Ba3MgBi2 (P4/mmm) | DFT (PBE) | mean atomic volume 40.1 Å3/atom
Nb3Al2N (P4132) | DFT (r2SCAN) | mean atomic volume 14.5 Å3/atom
MnCrOCl5 (P1) | r²SCAN+rVV10 | mean atomic volume 20.5 Å3/atom
Mn3CoAs2 (P4/nmm) | DFT (r2SCAN) | mean atomic volume 14.7 Å3/atom